With r²SCAN, we obtain for the (1 1 0) facet of tetragonal ZnZr8N4 (I4/m) a surface energy γ of 1.85 J/m².
With r²SCAN, we obtain for the (10-17) facet of rhombohedral Hf3MnFe8 (R3m) a surface energy γ of 2.57 J/m².